Computed values

Calculations on RaPbSeO6 (P312, trigonal) with DFT (r2SCAN) yield a lowest optical phonon at the zone centre (negative if imaginary) of 76.22 cm⁻¹, a mean electronic relative permittivity of 3.816 and a long-wavelength refractive index (mean over directions) of 1.954. Calculations on Ca2NiPtGa (Imm2, orthorhombic) with DFT (PBEsol) yield a lowest optical phonon at the zone centre (negative if imaginary) of 99.58 cm⁻¹. With PET-OMat-S (machine-learned potential), we obtain for AlYSn2 (I4/mmm, tetragonal) (on the lattice of MgYSn2) a lowest optical phonon at the zone centre (negative if imaginary) of 82.94 cm⁻¹. Calculations on La3PAs2 (Immm, orthorhombic) with rev-vdW-DF2 yield a lowest optical phonon at the zone centre (negative if imaginary) of 95.37 cm⁻¹.